Task: estimate the HISS result for the (110) surface of K2NaRhF6 (space group Fm-3m) (5.9 Å film).
Answer: calculated E_g (direct) 5.737 eV

Task: estimate the r2SCAN+rVV10 result for tetragonal RuIr₄Co₃ (space group P4/mmm, #123) (remark: doubtful: it includes the strain energy of another functional's geometry).
Answer: ΔH_f 0.05 eV/atom